compound & symmetry & system & method & computed largest energy gap near the Fermi level [eV] & computed energy of the lowest unoccupied state relative to the highest occupied state [eV] & experiment \\
\hline
zinc-blende BeS & F-43m & neutral S vacancy, 54-atom cell & DFT-HSE06 & 2.738 & 2.738 & undoped BeS (F-43m): band gap 5.5 eV \\